First-principles data

Crystal & Space group & Method & Lowest optical-branch frequency at the BZ center (negative for an imaginary mode) [cm^-1] \\
\hline
FeBaSO$_6$ & P312 & PBEsol & 97.24 \\
CdNaKO$_2$ & C2/m & B3LYP & 52.90 \\